First-principles data

PdLaGeN in P4/nmm, no. 129 by rev-vdW-DF2 => mean atomic volume 17 Å³/atom
KTlPb2Br6 in R3 by DFT-LDA => computed band gap 2.3 eV
ZnV<sub>3</sub> in P4/mmm, no. 123 by PET-OMat-S (machine-learned potential) => lowest Γ-point phonon frequency excluding acoustic modes (imaginary reported as negative) 169.0 1/cm
BiIn<sub>2</sub>Sb<sub>3</sub>Te<sub>2</sub> in P1, no. 1 by DFT (PBEsol) => formation enthalpy -0.1 eV/atom